| crystal | system | theory | remark | ΔS_r(T = 298 K, P = 1 bar) [J/(mol K)] | zero-point energy correction to the reaction enthalpy [kJ/mol] |
|---|---|---|---|---|---|
| gas-phase reaction Zr(N(CH3)2)4 + SiH(NH2)3 → ZrH(N(CH3)2)3 + Si(NH2)3(N(CH3)2) | second reactant: a molecular model of a hydride on nitride; surface modeled: silicon nitride | ωB97X-D3(BJ) | - | -17.5 | 2.3 |
| the gas-phase abstraction Ni(acac)2 + H → Ni(CH3C(O)CHC(CH2)O)(acac) + H2 | acac: acetylacetonate | ωB97X-D3(BJ) | a ground state's spin is unsure | 15.8 | -8.5 |
| the gas-phase ligand exchange MoO2F2 + SiH3N(CH3)2 → MoO2(N(CH3)2)F + SiH3F | - | ωB97X-D3(BJ) | - | -11.1 | 0.3 |
| gas-phase reaction CH3CH2SH + cyclo[OSiH2OSiH2] → CH3CH2SSiH2OSiH2OH | second reactant: a molecular model of a siloxane ring of two Si; surface modeled: silica | ωB97X-D3(BJ) | - | -143.5 | 9.8 |
| gas-phase reaction WCl5 + cyclo[NHSiH2NHSiH2] → W(NHSiH2NHSiH2Cl)Cl4 | second reactant: a molecular model of a silazane ring of two Si; surface modeled: silicon nitride | ωB97X-D3(BJ) | a structure keeps a stray imaginary mode | -153.5 | 7.7 |
| the gas-phase reaction Ru(C2H5)Cp(CO)2 + SiH(OSiH3)3 → RuHCp(CO)2 + Si(OSiH3)3(CH2CH3) | second reactant: a molecular model of a hydride; surface modeled: silica | ωB97X-D3(BJ) | - | 11.1 | -2.0 |
| the gas-phase ligand exchange Ir(CH2CHCH2)(CO)3 + AlCl3 → IrCl(CO)3 + Al(CH2CHCH2)Cl2 | - | ωB97X-D3(BJ) | - | 33.6 | -3.6 |
| gas-phase formation of Y(CH3)Cl2 and Al(CH3)2Cl from YCl3 and Al(CH3)3 via ligand exchange | - | ωB97X-D3(BJ) | - | 29.7 | -3.4 |
| gas-phase reaction HfCl4 + Si(O)(OSiH3)2 → Hf(OSiCl(OSiH3)2)Cl3 | second reactant: a molecular model of a silanone, which is an Si=O; surface modeled: silica | ωB97X-D3(BJ) | - | -172.2 | 6.7 |
| gas-phase protolysis Ni(CH2CHCH2)Cp + HCOOH → Ni(CH2CHCH2)(HCOO) + CpH | - | ωB97X-D3(BJ) | - | 3.1 | -2.1 |
| gas-phase formation of IrF5I and AlFI2 from IrF6 and AlI3 via ligand exchange | - | ωB97X-D3(BJ) | - | 42.3 | -3.2 |
| gas-phase formation of Pt(CH3)F5 and Al(CH3)2F from PtF6 and Al(CH3)3 via ligand exchange | - | ωB97X-D3(BJ) | a species has a lower, rearranged form; a species is a high-lying triplet, not what would really form | 50.9 | 1.9 |
| the gas-phase protolysis NiCl2 + CH3OH → Ni(CH3O)Cl + HCl | - | ωB97X-D3(BJ) | - | 11.3 | -12.0 |
| gas-phase oxidative addition of H2 to Ru(C6H6) to form RuH2(C6H6) | - | ωB97X-D3(BJ) (ωB97X-V for some structures) | - | -113.2 | 18.1 |
| gas-phase reaction Pt(CH2CHCH2)2 + HCl → Pt(CH2CHCH2)Cl + CH3CHCH2 | - | ωB97X-D3(BJ) | - | 55.1 | 8.9 |
| the gas-phase protolysis SiH2Cl2 + CH3CH(CH3)OH → SiH2ClOCH(CH3)2 + HCl | - | ωB97X-D3(BJ) | - | -23.2 | -9.4 |